Simulation summary

With PET-OMAD-S (machine-learned potential), we obtain for the (010) orthorhombic ordered Hf0.5Ti1.5N surface (space group Amm2) (t_film = 7.0 Å) a surface energy γ of 2.09 J m-2.

Calculations on the (010) orthorhombic ordered In0.5Al0.5N surface (space group Pna21) (t_film = 10.0 Å) with PBE+D3 (remark: doubtful: it includes the strain energy of another functional's geometry) yield a surface energy γ of 2.00 J m-2.